solid C6H18SSi2 (SMILES C[Si](C)(C)S[Si](C)(C)C), molecular crystal, sp. gr. C2/c, Z(primitive) = 2 / rev-vdW-DF2 / mean Si-S bond length: 2.172 Å / mean Si-C bond length: 1.879 Å / shortest intermolecular H-H contact: 2.30 Å / shortest intermolecular S-H contact: 3.05 Å / shortest intermolecular C-H contact: 3.02 Å